Simulation summary

When Sc3Zr3TiN8 [R-3m] is calculated with r²SCAN, the interband ε2 (0.5 eV) is 1.2, the interband ε2 (0.75 eV) is 0.32, the interband ε2 (1 eV) is 0.13, the interband ε2 (1.25 eV) is 0.84, the interband ε2 (1.5 eV) is 1.4 and the interband ε2 (2 eV) is 0.72. We ran r²SCAN on Ti3Fe5 [P4/mmm] and found that its interband ε2 (3 eV) is 19 and its interband ε2 (5 eV) is 8.0.